Calculated properties

PET-OMat-S (machine-learned potential) gives Pt₅ScSb (P4/mmm, No. 123) (+3.6% uniaxial strain along [100]) a volume of 17.9 Å³ per atom. r²SCAN gives Al₅NbTi₆ (P2/m, No. 10) (at 4 GPa) a volume of 15.8 Å³ per atom.